First-principles data

Crystal  Symmetry  System  Theory  Remark  Result
Ag1 Ca2 Ga3 Pt4  P-4m2  neutral vacant Pt site (Va_Pt) (site 1 of 3), 30-atom simulation cell, with respect to the elemental phases  MS-B86bl  doubtful: it includes the strain energy of another functional's geometry  energy of formation 2.0 eV
Be1 Cd4 S5  I-4  P incorporated on the S sublattice (P_S) (next to 4 Cd), sublattice concentration 1/15  DSH  -  computed largest Eg near the Fermi energy 1.685 eV; computed energy gap between occupied and unoccupied states 0.679 eV; net μ_spin per cell 1 μ_B; largest on-site spin moment 0.273 μ_B
C2 Ga2 Nb3 V1  P3m1  Al incorporated on the Ga sublattice (Al_Ga) (next to 6 Ga, 3 Nb and 3 V), sublattice concentration 1/8  r2SCAN  -  substitutional energy 0.1 eV
SrCo2Ga2  I4/mmm  (100) surface, 4.1 Å film  HISS  doubtful: it includes the strain energy of another functional's geometry  surface energy per unit area 0.2 J/m^2
Ca2 La1 N2  R-3m  (11-20) facet, 5.5 Å thick layer  r2SCAN  -  mean nearest-neighbor separation 2.290 Å; slab thickness between the outermost nuclei 3.594 Å; minimum atomic pair distance r_min 2.206 Å
NbFeSe2  P21/c  sheet, 2 layers  LDA  -  DOS near EF (about ±0.2 eV) 0.534 states/eV per atom; spin polarisation near the Fermi level -7.97 %; largest on-site spin moment 1.905 μ_B
Ru1 Sn4  Ccce  (0 1 0) facet, 11.8 Å thick layer  HSE06  -  DOS near EF (about ±0.2 eV) 0.551 states/eV per atom
Cl1 Gd1 O3 Se1  Pnma  (0 1 0) facet, 3.5 Å thick layer  HISS  -  ionisation energy 8.5 eV
H4 K2 Mg1  I4/mmm  (0 0 1) facet, 13.4 Å thick layer  r2SCAN+rVV10  doubtful: it includes the strain energy of another functional's geometry  surface energy per unit area 0.2 J/m^2
Ga1 In2 Sb3  C2/m  (0 0 1) facet, 16.8 Å thick layer  r2SCAN  -  work function φ 4.5 eV
CmO2  Fm-3m  -  HSE06  doubtful  DOS near EF (about ±0.2 eV) 0.209 states/eV per atom; spin polarisation near the Fermi level 100 %
La6AlSb2  -  (10-10) film, about 7 Å thick (on the ordered crystal's own axes)  HSE06  -  computed energy gap 0.0 eV
Ba2 Ir3 O9  I23  -  BLYP  -  DOS near EF (about ±0.4 eV) 0.547 states/eV per atom
Sb6 Sc5 Zr1  C2/m  -  LDA  doubtful: it includes the strain energy of another functional's geometry  formation energy from the elements -1.0 eV per atom
Au1 Bi8 Ni3  R-3  (0001) facet, 7.5 Å thick layer  HISS  -  computed energy gap 0.0 eV
Pt3 S2 Se8 Ta2  C2/m  atomically thin sheet, 1L  r2SCAN+D3(BJ)  -  mean nearest-neighbor separation 2.485 Å; height difference Δz between the highest and lowest atoms 3.482 Å; a-axis lattice constant 3.579 Å; b 31.12 Å